r2SCAN+rVV10 predicts that a ferroelectric o-phase (Pca21) Hf₀.₅Zr₀.₅O₂ (001) layer between two grounded Mo (110) contacts (8 cation planes thick, ordered alloy, bcc Mo strained to fit the film, abrupt single-domain model, polarization counted from cubic fluorite, polarized from bottom to top, with one O moved from the film's outermost layer into the electrode at the top interface, one per 79 Å², neutral cell) (remark: not checked against measurements) has an electron donation from the defect to the top electrode (TE) atoms by Bader partitioning of -0.22.